Q: What does PBE give for the (11-20) facet of rhombohedral perovskite cesium germanium tribromide (4.0 Å thick)?
A: The calculated direct band gap is 2.941 eV.

Task: estimate the PBEsol result for the (110) facet of ZnCuAgPt (Pmm2) (8.9 Å thick).
Answer: γ_surf 1.27 J m-2

Task: estimate the r2SCAN result for O incorporated on the N sublattice in WTaN2 (P-6m2) (site fraction 1/18).
Answer: density of states within about 0.4 eV of the Fermi energy 0.372 states/eV per atom

Q: What does rSCAN give for a neutral Si monovacancy (site 2 of 2) in ordered Sn0.25Si0.75O2 (Cmmm) (supercell of 24 atoms) (remark: doubtful: the moment doesn't fit the electron count, so bands are partly filled on this k-mesh)?
A: The total spin magnetic moment of the cell is 2.351 μB and the maximum site-projected spin moment is 0.641 μB.

Task: estimate the PBE result for As incorporated on the S sublattice (next to 4 Zn) in Zn3Cd2S3Se2 (Cm) (site fraction 1/9).
Answer: a-axis length 7.031 Å, lattice parameter b 4.058 Å, c-axis length 16.94 Å, average nearest-neighbor distance at the 4-coordinate dopant site 2.455 Å and lattice volume change on a per-atom basis 0.971 %

Q: What does PBEsol give for the (010) facet of ordered WGe0.5Si1.5 (Cmmm) (11.9 Å thick)?
A: The WF is 4.47 eV.

Task: estimate the PBE result for the (110) facet of CsCl-type ZnLa (Pm-3m) (13.3 Å thick).
Answer: density of states within about 0.2 eV of the Fermi energy 1.019 states/eV per atom

Q: What does rev-vdW-DF2 give for MoTiTe4 (C2/m)?
A: The a-axis length is 28.13 Å, the lattice parameter b is 3.607 Å, the c-axis length is 6.352 Å, the D_calc is 6.915 g/cm^3, the ⟨dNN⟩ is 2.750 Å and the cell angle beta (conventional cell) is 102.8 deg.

Q: What does PBEsol give for Li3Cl2Br (Immm)?
A: The mean clamped-ion dielectric constant is 3.244 and the n_avg (long-wavelength limit, mean over directions) is 1.801.

Task: estimate the PBEsol result for a neutral Br-on-As antisite defect in Sr3AsBr3 (Pm-3m) (28-atom supercell, elemental reference states).
Answer: defect formation energy 0.73 eV

Q: What does PBE0@PBE give for the (100) facet of GaIn2N3 (Cmc21) (5.2 Å thick)?
A: The calculated energy gap is 1.80 eV.

Q: What does PBE give for Al incorporated on the In sublattice in InPt5P (P4/mmm) (site fraction 1/4)?
A: The substitution energy is -1.16 eV.

Q: What does PBEsol0 give for the (11-20) facet of ordered Si0.5Ge0.5 (P3m1) (4.0 Å layer with hydrogen surface passivation)?
A: The calculated direct band gap is 3.458 eV.

Task: estimate the r2SCAN result for the (110) facet of B2 ruthenium aluminide (Pm-3m) (10.6 Å thick) (remark: doubtful: it includes the strain energy of another functional's geometry).
Answer: γ_surf 2.48 J m-2

Q: What does GLLB-SC give for TiPbCl6 (R3)?
A: The calculated energy gap is 3.32 eV.

Q: What does PBE give for the (010) facet of W5Ti (Cmmm) (13.5 Å thick)?
A: The density of states within about 0.2 eV of the Fermi energy is 0.649 states/eV per atom.

Q: What does PBE give for the (001) surface of NaLuO2 (I41/amd) (7.5 Å film)?
A: The IP is 4.37 eV.

Q: What does PBE0@PBE give for the (010) facet of niobium(V) oxide (Nb2O5) (Pmmn) (12.9 Å thick)?
A: The IP is 7.36 eV.
As measured, Nb2O5 (phase not stated) has an ionisation energy of 7.79 eV.

Q: What does PBEsol give for the (010) surface of BAlN2 (Pmn21) (5.0 Å film)?
A: The ⟨dNN⟩ is 1.633 Å, the distance between the top and bottom atomic planes of the slab is 4.045 Å and the separation of the closest pair of atoms is 1.523 Å.

Q: What does r²SCAN+rVV10 give for a sheet of 2H-WTe2 (P63/mmc) (3 layers)?
A: The cleaving energy is 0.38 J m-2.

Q: What does PBEsol give for NiAuO2 (P63/mmc)?
A: The a-axis length is 2.924 Å and the c-axis length is 12.05 Å.

Q: What does HSE03 give for the (110) facet of SnTiS4 (Imma) (10.0 Å thick)?
A: The IP is 6.64 eV.

Q: What does PET-MAD-S 1.6+D3(BJ) (machine-learned potential) give for a neutral Cd monovacancy in ordered Cd0.5Hg0.5I2 (P-4m2) (24-atom supercell, elemental reference states)?
A: The defect formation energy is 3.35 eV.

Q: What does revPBE give for the (11-20) surface of CdZn (P-6m2) (8.7 Å film)?
A: The density of states within about 0.2 eV of the Fermi energy is 0.396 states/eV per atom.